{"compound": "Na2GeO3", "space_group": "Cm", "system": "neutral O interstitial (O_i), 36-atom cell", "method": "HSE12", "calculated widest DOS gap near the Fermi level EF [eV]": 4.696, "calculated gap between the highest occupied and lowest unoccupied levels [eV]": 4.696}
{"compound": "Nb2Fe3Co", "space_group": "R-3m", "system": "Au dopant on a Co site (Au_Co), 1 in 4", "method": "OFR2", "remark": "doubtful: it includes the strain energy of another functional's geometry", "substitution energy [eV]": 0.81}